Simulation summary

[r2SCAN] Cu2AlBS4 (I-4, no. 82), T = 300 K: phonon thermal conductivity along the a axis = 6.7 W/m·K, κ_ph ∥ b = 6.7 W/m·K, κ_L,c = 8.0 W/m·K